DFT results

| formula | system | functional | lowest optical phonon frequency at Γ (imaginary shown as negative) [1/cm] |
|---|---|---|---|
| fluorite-type cobalt disilicide | (111)-plane biaxial strain: -1.5%, cell clamped out of plane | LDA | 362.9 |
| gray selenium (Se) | - | r2SCAN+D3(BJ) | 110.3 |